Simulation summary

Compound; Space group; Theory; Result
TlAcS2; R-3m; r2SCAN+rVV10; "electron DOS effective mass 3.6 m_e; effective density of states in the conduction band at room temperature 1.7e+20 cm⁻³; energy separation to the next conduction band 0.28 eV; effective mass of a hole (m*h) 0.44 m_e; m*_DOS,h 0.44 m_e; effective density of states in the valence band at room temperature 7.2e+18 cm⁻³"
Sb2SeY3; P-3m1; r2SCAN+rVV10; "absorption cross section per unit volume of a small sphere in water from 400 to 700 nm 12 μm²/μm³; absorption cross section per unit volume of a small sphere in water from 700 to 1350 nm 12 μm²/μm³"